Simulation summary

formula, symmetry, theory, remark, bulk-to-shear modulus ratio, speed of longitudinal sound waves [km s⁻¹], sound velocity vT (shear mode) [km s⁻¹], average sound velocity [km s⁻¹], Debye temperature [K], theoretical minimum κL [W m⁻¹ K⁻¹]
Cr₄SnSe₈, No. 216, DFT (r2SCAN), "metallic, and in good metals electrons carry most of the heat", 2.13, 3.99, 2.15, 2.40, 250, 0.56
ZrRhPdAu, No. 47, DFT (r2SCAN), "metallic, and in good metals electrons carry most of the heat", 2.24, 4.98, 2.64, 2.95, 346, 0.89
Zn₂O(SO₄), No. 12, DFT (r2SCAN), -, 2.24, 4.97, 2.63, 2.94, 378, 1.1
LuY₃O₆, No. 5, DFT (r2SCAN), -, 2.24, 6.32, 3.34, 3.74, 455, 1.2
CsCuS₆, No. 2, r2SCAN+rVV10, -, 2.15, 3.09, 1.65, 1.85, 189, 0.42
Hg₄CdAs₂I₄, No. 4, r2SCAN+rVV10, -, 4.45, 2.30, 0.96, 1.08, 99, 0.22
LaAu₂InSi, No. 129, DFT (r2SCAN), "metallic, and in good metals electrons carry most of the heat", 2.34, 3.90, 2.03, 2.27, 243, 0.57
BiSnBS₄, No. 4, r2SCAN+rVV10, -, 1.68, 2.97, 1.71, 1.90, 198, 0.44
SrAg4Al6, P-6m2, DFT (r2SCAN), "metallic, and in good metals electrons carry most of the heat", 2.66, 4.74, 2.37, 2.66, 298, 0.75
Cu₄Te₂SeS, No. 121, DFT (r2SCAN), "metallic, and in good metals electrons carry most of the heat", 4.72, 3.95, 1.61, 1.82, 195, 0.52
Y2CrO5, Pnma, r2SCAN+U, -, 2.03, 6.98, 3.80, 4.24, 536, 1.5
Ag₃SI, No. 146, DFT (r2SCAN), -, 4.30, 3.02, 1.27, 1.44, 149, 0.38
WMo₃, No. 8, DFT (r2SCAN), "metallic, and in good metals electrons carry most of the heat", 2.08, 6.11, 3.31, 3.69, 439, 1.1
SnSb2Te3, P-3m1, r2SCAN+rVV10, "metallic, and in good metals electrons carry most of the heat", 4.10, 2.67, 1.15, 1.29, 122, 0.27
Bi₂Cu(SeO₃)₄, No. 14, DFT (r2SCAN), -, 2.03, 3.49, 1.91, 2.13, 253, 0.65
PbCl₄, No. 15, r2SCAN+rVV10, -, 1.70, 2.11, 1.21, 1.34, 129, 0.26
Sc₃RhCu₂, No. 164, DFT (r2SCAN), "metallic, and in good metals electrons carry most of the heat", 2.63, 5.29, 2.66, 2.98, 346, 0.90
KEuPO4, Pnma, DFT (r2SCAN), -, 2.28, 4.79, 2.52, 2.82, 348, 0.94
Pt3Cu3Al2, Pmmm, DFT (r2SCAN), "metallic, and in good metals electrons carry most of the heat", 2.43, 4.89, 2.52, 2.82, 354, 0.98
MoF3, Pm-3m, r2SCAN+U, -, 2.74, 6.44, 3.19, 3.58, 412, 1.1
Ba₂GaBiSb, No. 59, r2SCAN+rVV10, "metallic, and in good metals electrons carry most of the heat", 2.12, 2.86, 1.54, 1.72, 152, 0.29
HfZrGa₂, No. 119, DFT (r2SCAN), "metallic, and in good metals electrons carry most of the heat", 1.51, 5.17, 3.06, 3.39, 380, 0.89
Ca₂InRuO₆, No. 12, DFT (r2SCAN), -, 2.59, 6.87, 3.47, 3.89, 501, 1.4
Rh₂Pt₃Cu, No. 123, DFT (r2SCAN), "metallic, and in good metals electrons carry most of the heat", 2.46, 4.76, 2.44, 2.74, 336, 0.91